Simulation summary

B3ON2F (P2_1); HSE06; theoretical VBM–CBM gap: 6.20 eV
YNb3O6 (yttrium niobium oxide) (P6_322); r2SCAN; average volume per atom: 12.8 Å3/atom